Calculated properties

Compound, Case, Theory, Remark, Result
"fluorinated wurtzite ZnO(0001), with 5.6 bridging F per nm²", "recoil ejection of O from the surface, kick along the outward normal to the O atom, which has 4 O-Zn bonds to the surface and lies 1.69 Å below the highest atom, 1.08 nm² cell at 0 K", DFT (r2SCAN), not checked against measurements, energy cost of removing a neutral oxygen atom with all atomic positions fixed 6.97 eV
"F-modified a-HfO2 (O → 2 F, 0.8 per nm²), initially bare", "recoil ejection of F from the surface, F knocked outward at 0° to the surface normal, starting 0.57 Å below the highest atom, 2 F-Hf bonds to the substrate, 1.19 nm² supercell at 0 K", r²SCAN+rVV10 on r²SCAN geometries, not checked against measurements; a learned potential made the glass, energy cost of removing a neutral fluorine atom with all atomic positions fixed 7.53 eV
"hydroxylated α-Al2O3(0001), with 15.3 bridging OH per nm², then modified (OH replaced by Cl: 0.7 per nm²)", "recoil ejection of Cl from the surface, outward normal impulse on an outermost chlorine atom bound to 1 surface aluminum atom, 1.37 nm² simulation cell at 0 K", PBEsol on r²SCAN geometries, not checked against measurements, energy cost of removing a neutral chlorine atom with all atomic positions fixed 5.43 eV
"Si(110), with one H on each top Si atom, then modified (added HCl: 2.4 per nm²)", "recoil ejection of Cl from the surface, kick along the outward normal to the Cl atom, which has 1 Cl-Si bond to the surface and lies 1.01 Å below the highest atom, 1.25 nm² cell at 0 K", PBEsol on r²SCAN geometries, the same calculation in r2SCAN missed its lab check on differences between elements' cohesive energies, energy cost of removing a neutral chlorine atom with all atomic positions fixed 4.85 eV
"initially bare W(110), then modified (added Cl: 7.1 per nm²)", "recoil ejection of WCl2 from the surface, kick along the outward normal to the group WCl2 as a whole with ligands that it shared with its neighbours, which has 10 W-W and 4 Cl-W bonds to the surface and whose W lies 1.93 Å below the highest atom, 0.85 nm² cell at 0 K", PBEsol on r²SCAN geometries, the same calculation in r2SCAN missed its lab check on differences between elements' cohesive energies, "E_removal (neutral WCl2 to infinite separation, unrelaxed) 13.63 eV"
clean Al(111) surface after addition of 10.9 Cl/nm², "recoil ejection of AlCl2 from the surface, AlCl2 recoiling as a unit along the outward normal, bound to the surface by 2 Al–Cl bonds, its Al initially 1.96 Å below the uppermost atom, 0.83 nm² supercell at 0 K", PBEsol on r²SCAN geometries, the same calculation in r2SCAN missed its lab check on differences between elements' cohesive energies, "E_removal (neutral AlCl2 to infinite separation, unrelaxed) 3.60 eV"
clean TiN(100) after replacing N with 2 O at 5.6 nm⁻², "recoil ejection of O from the surface, O knocked outward at 0° to the surface normal, starting 2.09 Å below the highest atom, 4 O-Ti bonds to the substrate, 0.71 nm² supercell at 0 K", r²SCAN+rVV10 on r²SCAN geometries, not checked against measurements, energy cost of removing a neutral oxygen atom with all atomic positions fixed 8.75 eV
"(0001) surface of α-quartz SiO2, originally bare and siloxane-terminated, then dosed with 3.5 HCl per nm²", "recoil ejection of H from the surface, outward normal impulse on an outermost hydrogen atom bound to 1 surface oxygen atom, 1.44 nm² simulation cell at 0 K", r²SCAN+rVV10 on r²SCAN geometries, not checked against measurements, energy cost of removing a neutral hydrogen atom with all atomic positions fixed 5.47 eV
adsorbate-free RuAl(110), "recoil ejection of Ru from the surface, kick along the outward normal to the Ru atom, which has 4 Ru-Ru and 6 Ru-Al bonds to the surface and is outermost, 1.00 nm² cell at 0 K", PBEsol on r²SCAN geometries, not checked against measurements, energy cost of removing a neutral ruthenium atom with all atomic positions fixed 8.58 eV
"Si0.5Ge0.5(100)-(2×1), with one H on each dimer atom, then modified (added HCl: 0.8 per nm²)", "recoil ejection of SiCl from the surface, kick along the outward normal to the group SiCl as a whole, which has 1 Si-Si and 2 Si-Ge bonds to the surface and whose Si lies 1.93 Å below the highest atom, 1.22 nm² cell at 0 K", RPBE on r²SCAN geometries, not checked against measurements, "E_removal (neutral SiCl to infinite separation, unrelaxed) 5.18 eV"
fluorinated m-ZrO2 (001) with bridging F at 7.5 per nm², "recoil ejection of O from the surface, O knocked outward at 0° to the surface normal, starting 1.75 Å below the highest atom, 3 O-Zr bonds to the substrate, 1.07 nm² supercell at 0 K", PBEsol on r²SCAN geometries, not checked against measurements, energy cost of removing a neutral oxygen atom with all atomic positions fixed 9.93 eV
bare buckled-dimer Ge(100)-p(2×2) + Br (6.3 nm⁻²), "recoil ejection of Br from the surface, outward normal impulse on an outermost bromine atom bound to 1 surface germanium atom, 1.28 nm² simulation cell at 0 K", HSE06 on r²SCAN geometries, the same calculation in r2SCAN missed its lab check on differences between elements' cohesive energies, energy cost of removing a neutral bromine atom with all atomic positions fixed 3.06 eV
clean Cu(111) surface after addition of 18.2 H/nm², "recoil ejection of CuH from the surface, outward normal recoil on the CuH moiety as a whole, bridging ligands shared with neighbours included, surface coordination 9 Cu-Cu/2 Cu-H/2 H-Cu, Cu 0.85 Å down from the highest atom, 0.66 nm² surface cell, 0 K", RPBE on r²SCAN geometries, the same calculation in r2SCAN missed its lab check on differences between elements' cohesive energies, "E_removal (neutral CuH to infinite separation, unrelaxed) 3.36 eV"
"GaN(0001), with H on three in four of the top Ga atoms", "recoil ejection of H from the surface, outward normal impulse on an outermost hydrogen atom bound to 1 surface gallium atom, 1.05 nm² simulation cell at 0 K", HSE06 on r²SCAN geometries, not checked against measurements, energy cost of removing a neutral hydrogen atom with all atomic positions fixed 3.50 eV
clean MgO(100) after replacing O with 2 F at 0.7 nm⁻², "recoil ejection of MgF2 from the surface, whole-group outward normal kick of MgF2 (shared ligands counted), surface bonds 4 Mg-O + 5 F-Mg, Mg depth 1.41 Å below the highest atom, 1.41 nm² cell at 0 K", HSE06 on r²SCAN geometries, not checked against measurements, "E_removal (neutral MgF2 to infinite separation, unrelaxed) 13.75 eV"
"β-Si3N4(0001) with 6.0 NH2 and 6.0 NH per nm², then modified (NH2 replaced by Br: 0.7 per nm²)", "recoil ejection of Br from the surface, kick along the outward normal to the Br atom, which has 1 Br-Si bond to the surface and lies 0.28 Å below the highest atom, 1.50 nm² cell at 0 K", DFT (r2SCAN), not checked against measurements, energy cost of removing a neutral bromine atom with all atomic positions fixed 4.36 eV
"fluorinated bixbyite In2O3(111), with 10.1 F per nm²", "recoil ejection of O from the surface, O knocked outward at 0° to the surface normal, starting 1.27 Å below the highest atom, 3 O-In bonds to the substrate, 1.78 nm² supercell at 0 K", RPBE on r²SCAN geometries, not checked against measurements, energy cost of removing a neutral oxygen atom with all atomic positions fixed 5.79 eV
bare Pt(111), "recoil ejection of Pt from the surface, kick 25° from the outward normal at a random open azimuth to the Pt atom, which has 9 Pt-Pt bonds to the surface and is outermost, 0.80 nm² cell at 0 K", RPBE on r²SCAN geometries, the same calculation in r2SCAN missed its lab check on differences between elements' cohesive energies, energy cost of removing a neutral platinum atom with all atomic positions fixed 5.87 eV
"initially bare Mo(110), then modified (added S: 1.2 per nm²)", "recoil ejection of Mo from the surface, kick along the outward normal to the Mo atom, which has 10 Mo-Mo and 1 Mo-S bonds to the surface and lies 1.66 Å below the highest atom, 0.84 nm² cell at 0 K", DFT (r2SCAN), this method missed its lab check on differences between elements' cohesive energies, energy cost of removing a neutral molybdenum atom with all atomic positions fixed 7.32 eV
"rearranged form of fluorinated β-Ga2O3(010), with terminal F and bridging F", "recoil ejection of O from the surface, kick 25° from the outward normal at a random open azimuth to the O atom, which has 3 O-Ga bonds to the surface and lies 1.75 Å below the highest atom, 1.37 nm² cell at 0 K", r²SCAN+rVV10 on r²SCAN geometries, not checked against measurements, energy cost of removing a neutral oxygen atom with all atomic positions fixed 8.09 eV
clean amorphous InGaZnO4 after addition of HBr at 3.4 nm⁻², "recoil ejection of Br from the surface, outward normal impulse on an outermost bromine atom bound to 1 surface indium atom, 1.16 nm² simulation cell at 0 K", PBEsol on r²SCAN geometries, not checked against measurements; a learned potential made the glass, energy cost of removing a neutral bromine atom with all atomic positions fixed 3.66 eV
"F-dosed single-layer MoS2, 2.9 F per nm²", "recoil ejection of MoF3S from the surface, surface-normal impulse toward the vacuum on all of MoF3S, linked to the slab by 1 Mo–S bond, its Mo located 1.57 Å below the uppermost atom, 1.40 nm² cell at 0 K", DFT (r2SCAN), not checked against measurements, "E_removal (neutral MoF3S to infinite separation, unrelaxed) 2.02 eV"
bare Ru(10-10) surface, "recoil ejection of Ru from the surface, θ_kick = 50° (outward normal = 0°), random open azimuth, outermost Ru held to the surface by 8 Ru-Ru bonds, 0.92 nm² lateral cell, 0 K", DFT (r2SCAN), this method missed its lab check on differences between elements' cohesive energies; r2SCAN probably overstates the slab's magnetism, energy cost of removing a neutral ruthenium atom with all atomic positions fixed 7.68 eV